compound & system & method & remark & ⁷¹Ga quadrupolar coupling constant C_Q [MHz] & η_Q \\
\hline
a-InGaZnO4 (cooling rate 270 K/ps) & Ga atom (with a share of the trapped electrons; neighbours O at 1.87, 1.91 and 1.91 Å; nearest metal In at 2.88 Å; 1.59 Å from the defect) at an O vacancy (charge 0; the missing O was bonded to 2 In, 1 Ga and 1 Zn; nearest metals Ga at 1.6 Å, In at 1.9 Å, Zn at 2.0 Å, In at 2.3 Å and In at 3.6 Å) & HSE06 on r²SCAN geometries & such values missed their lab check; a learned potential made the glass & 14.5 & 0.58 \\